rutile ruthenia by HSE06 => D(E) averaged from about 0.2 eV below to about 0.2 eV above EF 0.181 states/eV per atom